DFT results

- ordered Nb0.5Ta0.5 (space group Cmmm): RPBE DOS at EF 1.446 states/eV per atom, mean Fermi velocity ⟨vF⟩ 5.292 10⁵ m/s
- Pd2HgAg (space group C2/m): PBE DOS at EF 0.497 states/eV per atom